W3Ta2 (R-3m) was studied in HSE, where its theoretical band gap equals 0.00 eV.
Within r2SCAN+D4, C2CuN2Se2 (C2/m) (pressurized to 2 GPa) (remark: doubtful) is found to have a density of states within about 0.2 eV of the Fermi level of 0.332 states/eV per atom and a largest spin moment on one atom of 0.000 μB.